Crystal; Space group; Case; Functional; Remark; Result
TiSOCl₆; P-1; (001) in-plane biaxial strain of -3%; HSE06+D3(BJ); -; computed Eg 3.59 eV
ScCsSe₂O₈; P-3m1; -; HSE; doubtful: it includes the strain energy of another functional's geometry; formation energy -1.61 eV/atom
Hf₂RhCu₃Al₂; P3m1; -; r²SCAN+rVV10; -; atomic volume 15.2 Å^3/atom
In₃AlP₂Sb₂; P3m1; -; r²SCAN; -; formation energy -0.26 eV/atom